{"compound": "reaction Mo(CH2CHCHCH2)3(g) + 3 chd(g) → Mo(s) + 3 cyclo[CH2CH2CH2CH2CHCH](g) + 3 CH2CHCCH(g)", "system": "chd: 1,3-cyclohexadiene", "method": "optB88-vdW//rev-vdW-DF2", "remark": "this method missed its lab check, putting depositions too far uphill", "electronic reaction energy [eV]": 2.74, "reaction free energy with each gas at 1 bar (200 °C) [eV]": 0.54, "reaction free energy with each gas at 1 bar (300 °C) [eV]": 0.11, "reaction free energy with each gas at 1 bar (400 °C) [eV]": -0.32}
{"compound": "reaction Pt(PF3)4(g) + SiH3N(CH3)2(g) → PtSi(s) + HN(CH3)2(g) + 4 PF3(g) + H2(g)", "method": "RPBE//rev-vdW-DF2", "remark": "this method missed its lab check, putting depositions too far uphill", "electronic reaction energy [eV]": 0.27, "reaction free energy with each gas at 1 bar (200 °C) [eV]": -2.76, "reaction free energy with each gas at 1 bar (300 °C) [eV]": -3.34, "reaction free energy with each gas at 1 bar (400 °C) [eV]": -3.91}
{"compound": "reaction MoF6(g) + 7/2 SiH4(g) → MoSi2(s) + 3/2 SiF4(g) + 7 H2(g)", "method": "r2SCAN+rVV10//rev-vdW-DF2", "remark": "this method missed its lab check, putting depositions too far uphill", "electronic reaction energy [eV]": -8.60, "reaction free energy with each gas at 1 bar (200 °C) [eV]": -10.66, "reaction free energy with each gas at 1 bar (300 °C) [eV]": -11.05, "reaction free energy with each gas at 1 bar (400 °C) [eV]": -11.45}
{"compound": "reaction Ir(CH2CHCH2)3(g) + 51/4 O2(g) → Ir(s) + 9 CO2(g) + 15/2 H2O(g)", "method": "rev-vdW-DF2", "remark": "this method missed its lab check, putting depositions too far uphill", "electronic reaction energy [eV]": -54.75, "reaction free energy with each gas at 1 bar (200 °C) [eV]": -56.00, "reaction free energy with each gas at 1 bar (300 °C) [eV]": -56.34, "reaction free energy with each gas at 1 bar (400 °C) [eV]": -56.68}